With LAK, we obtain for TiMoAl (space group No. 216) an electronic DOS in a window of about ±0.2 eV centered on the Fermi energy of 1.483 states/eV per atom and an average band velocity magnitude at EF of 2.041 10⁵ m/s.

Calculations on ScBN2 (space group P4/mmm) (at 6 GPa) with DFT (PBEsol) yield an electronic DOS in a window of about ±0.2 eV centered on the Fermi energy of 0.148 states/eV per atom.